{"compound": "RuSi (ruthenium monosilicide)", "space_group": "No. 221", "system": "one He atom captured by the Ru monovacancy", "method": "r²SCAN", "remark": "not checked against measurements", "base-10 logarithm of the number of vacancies per host atom needed to bind half of the helium atoms at 100 °C": -58.0, "base-10 logarithm of the number of vacancies per host atom needed to bind half of the helium atoms at 400 °C": -31.9, "base-10 logarithm of the number of vacancies per host atom needed to bind half of the helium atoms at 800 °C": -19.8}
{"compound": "Ti2N (dititanium nitride)", "space_group": "No. 136", "system": "one He atom captured by the N monovacancy", "method": "PBEsol on rescaled r2SCAN geometries", "remark": "not checked against measurements", "base-10 logarithm of the number of vacancies per host atom needed to bind half of the helium atoms at 100 °C": -5.5, "base-10 logarithm of the number of vacancies per host atom needed to bind half of the helium atoms at 400 °C": -3.1, "base-10 logarithm of the number of vacancies per host atom needed to bind half of the helium atoms at 800 °C": -2.0}
{"compound": "NiAl (nickel monoaluminide)", "space_group": "No. 221", "system": "one He atom captured by the Al monovacancy", "method": "r2SCAN+rVV10 on rescaled r2SCAN geometries", "remark": "not checked against measurements; the lone vacancy reconstructs, with one Ni atom moved from its own site to a site of Al", "base-10 logarithm of the number of vacancies per host atom needed to bind half of the helium atoms at 100 °C": -40.9, "base-10 logarithm of the number of vacancies per host atom needed to bind half of the helium atoms at 400 °C": -22.3, "base-10 logarithm of the number of vacancies per host atom needed to bind half of the helium atoms at 800 °C": -13.7}